## Ge4Sn2S3Te3 in P3m1, #156
PET-OMAD-S (machine-learned potential) results
frequency of the lowest Γ-point optical mode (negative values denote imaginary frequencies): -56.76 cm^-1

## C6H14O5 in C2, #5, external pressure of 6 GPa
PET-OMat-S+D3(BJ) (machine-learned potential) results
frequency of the lowest Γ-point optical mode (negative values denote imaginary frequencies): 136.2 cm^-1